Compound	Case	Functional	Remark	net potential-energy increase ΔEp after 283 fs [eV]	net potential-energy increase ΔEp after 492.8 fs [eV]
Si(111) fully capped with H on top Si sites, 7.8 nm⁻² of which have been exchanged for F	one impact of a neutral 50 eV Ar atom, incident along the surface normal, aim point 0.1 Å from the topmost Si, trajectory 0.10 Å from F (1.6 Å above the top) and 0.10 Å from a top Si, T = 0 K, depth measured down from the topmost host atom (negative above)	r2SCAN molecular dynamics	one trajectory, not a mean	16.11	10.65